DFT results

crystal	symmetry	method	remark	electron effective mass [m₀]
AgC8CuN8Ni2	Amm2, No. 38	r2SCAN+rVV10	doubtful	1.70